Calculated properties

formula, space group, method, result
Mg4CuTl5, P4/m, DFT (PBEsol), magnetic moment 0.0 μB/atom
NaLaTi2O6, R3, r2SCAN meta-GGA, density 5.08 g/cm³; cohesive energy 6.46 eV/atom